Q: What does GFN1-xTB (tight binding) give for ordered GaSb0.2As0.8 (space group R3m, rhombohedral)?
A: The lowest optical phonon at the zone centre (negative if imaginary) is 25.88 cm⁻¹.

Q: What does r2SCAN give for Al3P2As (space group Imm2, orthorhombic)?
A: The lowest optical phonon at the zone centre (negative if imaginary) is 119.5 cm⁻¹.

Q: What does PET-OMat-S (machine-learned potential) give for Ag3Cu3Sn2 (space group Pmm2, orthorhombic)?
A: The lowest optical phonon at the zone centre (negative if imaginary) is 20.58 cm⁻¹.

Task: estimate the PBE+D3(BJ) result for ordered GaSe0.5S0.5 (space group P63mc, hexagonal) (+2% [1-100] uniaxial strain, lateral dimensions fixed).
Answer: lowest optical phonon at the zone centre (negative if imaginary) 22.43 cm⁻¹

Q: What does PET-OMAD-S (machine-learned potential) give for ordered Ge0.1Si0.9 (space group Imm2, orthorhombic)?
A: The lowest optical phonon at the zone centre (negative if imaginary) is 92.97 cm⁻¹.

Task: estimate the MACE-MPA-0 (machine-learned potential) result for akimotoite (MgSiO3) (+3% (0001) biaxial strain).
Answer: lowest optical phonon at the zone centre (negative if imaginary) 253.6 cm⁻¹

Q: What does PBEsol give for BeZnS2 (space group R3m, rhombohedral) (biaxially strained by +3% in the (0001) plane, cell otherwise fixed)?
A: The lowest optical phonon at the zone centre (negative if imaginary) is 112.6 cm⁻¹, the mean electronic relative permittivity is 5.671, the long-wavelength refractive index (mean over directions) is 2.381 and the birefringence (extraordinary less ordinary index) is 0.000.

Q: What does PET-OMat-S (machine-learned potential) give for Ga3Sb3N4As2 (space group Cm, monoclinic)?
A: The lowest optical phonon at the zone centre (negative if imaginary) is 19.72 cm⁻¹.

Task: estimate the PBE result for AgCuCl2 (space group P3m1) (+2.4% biaxial strain in the (0001) plane) (remark: doubtful).
Answer: lowest optical phonon at the zone centre (negative if imaginary) 21.05 cm⁻¹

Task: estimate the SCAN result for ordered AlAs0.5P0.5 (space group P-4m2, tetragonal).
Answer: lowest optical phonon at the zone centre (negative if imaginary) 125.1 cm⁻¹

Task: estimate the PET-OMat-S+D3(BJ) (machine-learned potential) result for ordered Ge0.5Sn2.5N4 (space group Pm, monoclinic).
Answer: lowest optical phonon at the zone centre (negative if imaginary) -143.7 cm⁻¹

Task: estimate the LDA result for CeOS (space group F-43m, cubic).
Answer: lowest optical phonon at the zone centre (negative if imaginary) 149.4 cm⁻¹ and birefringence (extraordinary less ordinary index) 0.000

Task: estimate the MACE-MPA-0 (machine-learned potential) result for ThFe4Al8 (space group I4/mmm, tetragonal).
Answer: lowest optical phonon at the zone centre (negative if imaginary) 96.91 cm⁻¹

Q: What does optB88-vdW give for NbW (space group Cmmm, orthorhombic) (uniaxial [010] strain of +1.5%)?
A: The lowest optical phonon at the zone centre (negative if imaginary) is 166.8 cm⁻¹.

Q: What does PET-MAD-S 1.6 (machine-learned potential) give for alpha-LiFeO2-type LiInO2 (-3.6% (001) biaxial strain)?
A: The lowest optical phonon at the zone centre (negative if imaginary) is 142.6 cm⁻¹.

Task: estimate the PBEsol result for Ta2WRu (space group P4/mmm, tetragonal) (uniaxial [110] strain of +1.5%).
Answer: lowest optical phonon at the zone centre (negative if imaginary) 93.66 cm⁻¹

Task: estimate the PBEsol result for hcp Cd.
Answer: lowest optical phonon at the zone centre (negative if imaginary) 38.44 cm⁻¹

Task: estimate the PBE+D3 result for ZnSiN2 (space group R3m, rhombohedral).
Answer: lowest optical phonon at the zone centre (negative if imaginary) 154.1 cm⁻¹

Task: estimate the SevenNet-l3i5+D3(BJ) (machine-learned potential) result for Ga4PN3 (space group P-43m, cubic) (under 15 GPa).
Answer: lowest optical phonon at the zone centre (negative if imaginary) 131.0 cm⁻¹

Q: What does r2SCAN give for ordered InGa0.5Al0.5O3 (space group P-6m2, hexagonal)?
A: The lowest optical phonon at the zone centre (negative if imaginary) is 91.55 cm⁻¹.

Task: estimate the PET-OMat-S+D3(BJ) (machine-learned potential) result for CuPt-ordered In0.5Ga0.5P (space group R3m, rhombohedral) (-3.6% (10-10) biaxial strain).
Answer: lowest optical phonon at the zone centre (negative if imaginary) 43.01 cm⁻¹

Task: estimate the SevenNet-0 (machine-learned potential) result for Ba2RuTaO6 (space group Fm-3m).
Answer: lowest optical phonon at the zone centre (negative if imaginary) 104.1 cm⁻¹

Task: estimate the PBE result for ordered Sc0.5In0.5N (space group R-3m, rhombohedral) (uniaxial [0001] strain of -1.5%).
Answer: lowest optical phonon at the zone centre (negative if imaginary) 130.5 cm⁻¹, mean electronic relative permittivity 9.203, long-wavelength refractive index (mean over directions) 3.034 and birefringence (extraordinary less ordinary index) -0.106

Task: estimate the SevenNet-l3i5 (machine-learned potential) result for Bi2AlN3 (space group P-3m1, trigonal) (under 3 GPa).
Answer: lowest optical phonon at the zone centre (negative if imaginary) -106.6 cm⁻¹